Task: estimate the r2SCAN result for a Zn atom (bonded to 4 O; to 5 O without the defect; 2.26 Å from the defect) at an O vacancy holding one H (charge +1; as H on metal; the missing O was bonded to 2 Ga and 1 Zn; nearest metals Ga at 1.9 Å, Ga at 1.9 Å, Zn at 2.3 Å, Zn at 3.6 Å and Zn at 3.7 Å) in a-In–Ga–Zn–O with cation ratio In:Ga:Zn = 1:4:1 (remark: not checked against measurements; a learned potential made the glass; without the cell's charged background, about 0.2 eV higher per unit of positive charge; with the core hole its sign may differ).
Answer: initial-state chemical shift of the Zn 1s binding energy from its mean in the defect-free film 0.13 eV and initial-state contribution to the Zn 1s binding energy shift, referenced to the same atom with no defect present 0.67 eV

Q: What does r2SCAN give for a Zn atom (bonded to 5 O; to 4 O without the defect; 1.85 Å from the defect) at an O vacancy (charge +2; the missing O was bonded to 2 In and 2 Zn; nearest metals Zn at 1.8 Å, In at 2.3 Å, In at 2.3 Å, Zn at 2.8 Å and Ga at 3.3 Å) in a-In–Ga–Zn–O with cation ratio In:Ga:Zn = 1:1:2 (remark: not checked against measurements; a learned potential made the glass; without the cell's charged background, about 0.2 eV higher per unit of positive charge; with the core hole its sign may differ)?
A: The initial-state chemical shift of the Zn 1s binding energy from its mean in the defect-free film is 0.04 eV and the initial-state contribution to the Zn 1s binding energy shift, referenced to the same atom with no defect present is -0.01 eV.

Q: What does r2SCAN give for a Zn atom (bonded to 3 O; 2.13 Å from the defect) at an O vacancy holding two H (charge +2; as one H on metal and a hydroxyl; the missing O was bonded to 4 Zn; nearest metals Zn at 1.8 Å, Zn at 1.9 Å, Zn at 2.1 Å, Zn at 2.4 Å and Zn at 3.4 Å) in a-Ga-Zn-O (cation ratio Ga:Zn = 1:2) (remark: not checked against measurements; a learned potential made the glass; without the cell's charged background, about 0.2 eV higher per unit of positive charge; with the core hole its sign may differ)?
A: The initial-state chemical shift of the Zn 1s binding energy from its mean in the defect-free film is 0.97 eV and the initial-state contribution to the Zn 1s binding energy shift, referenced to the same atom with no defect present is 0.04 eV.

Task: estimate the r2SCAN result for a Zn atom (bonded to 4 O and 1 H; to 4 O without the defect; 1.82 Å from the defect) at interstitial H (charge -1; as H on metal; nearest metals Zn at 1.7 Å, Zn at 1.8 Å, Ga at 3.0 Å, Ga at 3.1 Å and Ga at 3.1 Å) in a-Ga-Zn-O (cation ratio Ga:Zn = 1:1) (remark: not checked against measurements; a learned potential made the glass; usually not the lowest form at this charge; without the cell's charged background, about 0.2 eV higher per unit of positive charge; with the core hole its sign may differ).
Answer: initial-state chemical shift of the Zn 1s binding energy from its mean in the defect-free film -0.12 eV and initial-state contribution to the Zn 1s binding energy shift, referenced to the same atom with no defect present -0.19 eV

Task: estimate the r2SCAN result for a Zn atom (bonded to 3 O; to 4 O without the defect; 1.63 Å from the defect) at an O vacancy (charge 0; the missing O was bonded to 1 Ga and 3 Zn; nearest metals Zn at 1.5 Å, Zn at 1.6 Å, Zn at 1.6 Å, Ga at 2.6 Å and Zn at 3.2 Å) in a-Ga-Zn-O (cation ratio Ga:Zn = 1:5) (remark: not checked against measurements; a learned potential made the glass; with the core hole its sign may differ).
Answer: initial-state chemical shift of the Zn 1s binding energy from its mean in the defect-free film 0.49 eV and initial-state contribution to the Zn 1s binding energy shift, referenced to the same atom with no defect present 0.50 eV

Task: estimate the r2SCAN result for a Zn atom (bonded to 4 O; 2.52 Å from the defect) at interstitial H (charge -1; as H on metal; nearest metals In at 1.9 Å, In at 2.0 Å, Zn at 2.5 Å, Zn at 2.8 Å and In at 3.0 Å) in a-In-Zn-O (cation ratio In:Zn = 2:1) (remark: not checked against measurements; a learned potential made the glass; usually not the lowest form at this charge; without the cell's charged background, about 0.2 eV higher per unit of positive charge; with the core hole its sign may differ).
Answer: initial-state chemical shift of the Zn 1s binding energy from its mean in the defect-free film -0.22 eV and initial-state contribution to the Zn 1s binding energy shift, referenced to the same atom with no defect present -0.30 eV

Q: What does r2SCAN give for a Zn atom (bonded to 4 O; 2.74 Å from the defect) at interstitial H (charge +1; as a hydroxyl; nearest metals Ga at 2.3 Å, Zn at 2.3 Å, Zn at 2.7 Å, Ga at 2.8 Å and In at 3.0 Å) in amorphous InGaZnO4 of low density (5.53 g/cm³) (remark: not checked against measurements; a learned potential made the glass; without the cell's charged background, about 0.2 eV higher per unit of positive charge; with the core hole its sign may differ)?
A: The initial-state chemical shift of the Zn 1s binding energy from its mean in the defect-free film is 0.08 eV and the initial-state contribution to the Zn 1s binding energy shift, referenced to the same atom with no defect present is 0.15 eV.

Q: What does r2SCAN give for a Zn atom (bonded to 3 O and 1 H; to 3 O without the defect; 1.70 Å from the defect) at interstitial H (charge -1; as H on metal; nearest metals Zn at 1.6 Å, Zn at 1.7 Å, Zn at 2.9 Å, Zn at 3.1 Å and Zn at 3.2 Å) in a-In–Ga–Zn–O with cation ratio In:Ga:Zn = 1:3:6 (remark: not checked against measurements; a learned potential made the glass; usually not the lowest form at this charge; includes a lasting rearrangement of the glass; without the cell's charged background, about 0.2 eV higher per unit of positive charge; with the core hole its sign may differ)?
A: The initial-state chemical shift of the Zn 1s binding energy from its mean in the defect-free film is 0.61 eV and the initial-state contribution to the Zn 1s binding energy shift, referenced to the same atom with no defect present is -0.22 eV.

Task: estimate the r2SCAN result for a Zn atom (bonded to 5 O; to 4 O without the defect; 3.97 Å from the defect) at interstitial H (charge -1; as H on metal; nearest metals Zn at 1.6 Å, Ga at 1.8 Å, In at 3.1 Å, In at 3.3 Å and In at 3.3 Å) in a-In–Ga–Zn–O with cation ratio In:Ga:Zn = 3:1:1 (remark: not checked against measurements; a learned potential made the glass; usually not the lowest form at this charge; without the cell's charged background, about 0.2 eV higher per unit of positive charge; with the core hole its sign may differ).
Answer: initial-state chemical shift of the Zn 1s binding energy from its mean in the defect-free film -0.19 eV and initial-state contribution to the Zn 1s binding energy shift, referenced to the same atom with no defect present 0.10 eV

Q: What does r2SCAN give for a Zn atom (bonded to 4 O; 3.38 Å from the defect) at an O vacancy with one H 3.2 Å away (charge -1; as H on metal; the missing O was bonded to 4 Zn; the metals nearest to the vacant site are Zn at 1.5 Å, Zn at 1.6 Å, Zn at 2.0 Å, Zn at 2.7 Å and Zn at 3.2 Å) in a-In-Zn-O (cation ratio In:Zn = 1:3) (remark: not checked against measurements; a learned potential made the glass; it may ionize in a larger cell; metals trap two of the electrons, and in HSE06 such forms are almost never as stable as charge +1; without the cell's charged background, about 0.2 eV higher per unit of positive charge; with the core hole its sign may differ)?
A: The initial-state chemical shift of the Zn 1s binding energy from its mean in the defect-free film is 0.19 eV and the initial-state contribution to the Zn 1s binding energy shift, referenced to the same atom with no defect present is -0.22 eV.

Q: What does r2SCAN give for a Zn atom (bonded to 4 O; 3.40 Å from the defect) at an O vacancy (charge 0; the missing O was bonded to 2 In and 1 Ga; nearest metals In at 1.5 Å, In at 2.0 Å, Ga at 2.1 Å, Ga at 3.2 Å and Zn at 3.4 Å) in a-In–Ga–Zn–O with cation ratio In:Ga:Zn = 2:1:2 (remark: not checked against measurements; a learned potential made the glass; with the core hole its sign may differ)?
A: The initial-state chemical shift of the Zn 1s binding energy from its mean in the defect-free film is -0.01 eV and the initial-state contribution to the Zn 1s binding energy shift, referenced to the same atom with no defect present is 0.31 eV.

Q: What does r2SCAN give for a Zn atom (bonded to 4 O; 3.91 Å from the defect) at an O vacancy holding two H (charge +2; as one H on metal and a hydroxyl; the missing O was bonded to 4 Zn; nearest metals Zn at 1.7 Å, Zn at 2.0 Å, Zn at 2.2 Å, Zn at 2.6 Å and In at 3.1 Å) in a-In-Zn-O (cation ratio In:Zn = 1:5) (remark: not checked against measurements; a learned potential made the glass; includes a lasting rearrangement of the glass; without the cell's charged background, about 0.2 eV higher per unit of positive charge; with the core hole its sign may differ)?
A: The initial-state chemical shift of the Zn 1s binding energy from its mean in the defect-free film is -0.35 eV and the initial-state contribution to the Zn 1s binding energy shift, referenced to the same atom with no defect present is -0.04 eV.

Q: What does r2SCAN give for a Zn atom (neighbours O at 1.93, 1.94 and 2.13 Å; H at 1.68 Å; nearest metal Ga at 2.98 Å; 1.68 Å from the defect) at an O vacancy holding one H (charge +1; as H on metal; the missing O was bonded to 2 In, 1 Ga and 1 Zn; nearest metals In at 2.0 Å, Zn at 2.1 Å, In at 2.4 Å, Ga at 3.0 Å and Ga at 3.3 Å) in a-In–Ga–Zn–O with cation ratio In:Ga:Zn = 1:3:2 (remark: not checked against measurements; a learned potential made the glass; without the cell's charged background, about 0.2 eV higher per unit of positive charge; with the core hole its sign may differ)?
A: The initial-state chemical shift of the Zn 1s binding energy from its mean in the defect-free film is 0.74 eV and the initial-state contribution to the Zn 1s binding energy shift, referenced to the same atom with no defect present is 0.60 eV.

Q: What does r2SCAN give for a Zn atom (neighbours O at 2.00, 2.01, 2.09 and 2.21 Å; H at 1.71 Å; nearest metal Zn at 2.85 Å; 1.71 Å from the defect) at interstitial H (charge -1; as H on metal; nearest metals Zn at 1.7 Å, In at 1.9 Å, Zn at 2.2 Å, Zn at 3.3 Å and Zn at 3.3 Å) in a-In–Ga–Zn–O with cation ratio In:Ga:Zn = 5:1:6 (remark: not checked against measurements; a learned potential made the glass; usually not the lowest form at this charge; without the cell's charged background, about 0.2 eV higher per unit of positive charge; with the core hole its sign may differ)?
A: The initial-state chemical shift of the Zn 1s binding energy from its mean in the defect-free film is 0.33 eV and the initial-state contribution to the Zn 1s binding energy shift, referenced to the same atom with no defect present is -0.57 eV.

Q: What does r2SCAN give for a Zn atom (bonded to 4 O; 2.37 Å from the defect) at interstitial H (charge -1; as a hydroxyl; nearest metals Zn at 2.4 Å, Zn at 2.4 Å, Ga at 2.8 Å, In at 2.9 Å and Ga at 3.0 Å) in a-In–Ga–Zn–O with cation ratio In:Ga:Zn = 2:1:1 (remark: not checked against measurements; a learned potential made the glass; it may ionize in a larger cell; metals trap two of the electrons, and in HSE06 such forms are almost never as stable as charge +1; without the cell's charged background, about 0.2 eV higher per unit of positive charge; with the core hole its sign may differ)?
A: The initial-state chemical shift of the Zn 1s binding energy from its mean in the defect-free film is 0.20 eV and the initial-state contribution to the Zn 1s binding energy shift, referenced to the same atom with no defect present is 0.31 eV.

Task: estimate the r2SCAN result for a Zn atom (bonded to 4 O; 2.71 Å from the defect) at an O vacancy with one H 4.2 Å away (charge -1; as H on metal; the missing O was bonded to 4 Zn; the metals nearest to the vacant site are Zn at 1.5 Å, Zn at 1.7 Å, In at 2.1 Å, Zn at 2.7 Å and Zn at 3.3 Å) in amorphous In-Ga-Zn oxide (In:Ga:Zn = 1:1:4) (remark: not checked against measurements; a learned potential made the glass; it may ionize in a larger cell; metals trap two of the electrons, and in HSE06 such forms are almost never as stable as charge +1; without the cell's charged background, about 0.2 eV higher per unit of positive charge; with the core hole its sign may differ).
Answer: initial-state chemical shift of the Zn 1s binding energy from its mean in the defect-free film -0.03 eV and initial-state contribution to the Zn 1s binding energy shift, referenced to the same atom with no defect present 0.07 eV

Q: What does r2SCAN give for a Zn atom (bonded to 5 O; 3.22 Å from the defect) at interstitial H (charge -1; as H on metal; nearest metals Zn at 1.9 Å, In at 1.9 Å, Zn at 1.9 Å, Zn at 3.2 Å and Zn at 3.2 Å) in a-In-Zn-O (cation ratio In:Zn = 1:2) (remark: not checked against measurements; a learned potential made the glass; usually not the lowest form at this charge; includes a lasting rearrangement of the glass; without the cell's charged background, about 0.2 eV higher per unit of positive charge; with the core hole its sign may differ)?
A: The initial-state chemical shift of the Zn 1s binding energy from its mean in the defect-free film is 0.02 eV and the initial-state contribution to the Zn 1s binding energy shift, referenced to the same atom with no defect present is 0.16 eV.

Task: estimate the r2SCAN result for a Zn atom (bonded to 4 O; 3.61 Å from the defect) at an O vacancy (charge +2; the missing O was bonded to 2 Ga and 2 Zn; nearest metals Ga at 1.9 Å, Zn at 2.4 Å, Ga at 2.4 Å, Zn at 2.5 Å and Zn at 3.6 Å) in a-In–Ga–Zn–O with cation ratio In:Ga:Zn = 2:1:3 (remark: not checked against measurements; a learned potential made the glass; includes a lasting rearrangement of the glass; without the cell's charged background, about 0.2 eV higher per unit of positive charge; with the core hole its sign may differ).
Answer: initial-state chemical shift of the Zn 1s binding energy from its mean in the defect-free film 0.00 eV and initial-state contribution to the Zn 1s binding energy shift, referenced to the same atom with no defect present -0.09 eV

Task: estimate the r2SCAN result for a Zn atom (bonded to 4 O; 2.83 Å from the defect) at an O vacancy with one H 2.7 Å away (charge -1; as H on metal; the missing O was bonded to 3 In; the metals nearest to the vacant site are Ga at 1.6 Å, In at 2.1 Å, In at 2.1 Å, In at 2.2 Å and In at 3.9 Å) in a-In–Ga–Zn–O with cation ratio In:Ga:Zn = 10:1:1 (remark: not checked against measurements; a learned potential made the glass; it may ionize in a larger cell; metals trap two of the electrons, and in HSE06 such forms are almost never as stable as charge +1; without the cell's charged background, about 0.2 eV higher per unit of positive charge; with the core hole its sign may differ).
Answer: initial-state chemical shift of the Zn 1s binding energy from its mean in the defect-free film 0.28 eV and initial-state contribution to the Zn 1s binding energy shift, referenced to the same atom with no defect present 0.02 eV

Task: estimate the r2SCAN result for a Zn atom (bonded to 4 O; 3.09 Å from the defect) at interstitial H (charge -1; as H on metal; nearest metals Zn at 1.6 Å, Ga at 1.8 Å, Ga at 2.9 Å, Zn at 3.1 Å and Zn at 3.2 Å) in a-Ga-Zn-O (cation ratio Ga:Zn = 2:1) (remark: not checked against measurements; a learned potential made the glass; usually not the lowest form at this charge; without the cell's charged background, about 0.2 eV higher per unit of positive charge; with the core hole its sign may differ).
Answer: initial-state chemical shift of the Zn 1s binding energy from its mean in the defect-free film -0.58 eV and initial-state contribution to the Zn 1s binding energy shift, referenced to the same atom with no defect present -0.04 eV

Q: What does r2SCAN give for a Zn atom (bonded to 4 O; 2.85 Å from the defect) at an O vacancy (charge +2; the missing O was bonded to 2 In and 2 Zn; nearest metals Zn at 2.4 Å, In at 2.5 Å, Zn at 2.7 Å, In at 2.8 Å and Zn at 2.9 Å) in a-In-Zn-O (cation ratio In:Zn = 1:1) (remark: not checked against measurements; a learned potential made the glass; without the cell's charged background, about 0.2 eV higher per unit of positive charge; with the core hole its sign may differ)?
A: The initial-state chemical shift of the Zn 1s binding energy from its mean in the defect-free film is 0.01 eV and the initial-state contribution to the Zn 1s binding energy shift, referenced to the same atom with no defect present is 0.05 eV.

Task: estimate the r2SCAN result for a Zn atom (bonded to 4 O; 3.68 Å from the defect) at interstitial H (charge -1; as a hydroxyl; nearest metals In at 2.6 Å, Ga at 2.6 Å, In at 2.6 Å, In at 2.6 Å and Ga at 2.9 Å) in a-In–Ga–Zn–O with cation ratio In:Ga:Zn = 3:2:1 (remark: not checked against measurements; a learned potential made the glass; it may ionize in a larger cell; metals trap two of the electrons, and in HSE06 such forms are almost never as stable as charge +1; without the cell's charged background, about 0.2 eV higher per unit of positive charge; with the core hole its sign may differ).
Answer: initial-state chemical shift of the Zn 1s binding energy from its mean in the defect-free film 0.33 eV and initial-state contribution to the Zn 1s binding energy shift, referenced to the same atom with no defect present 0.03 eV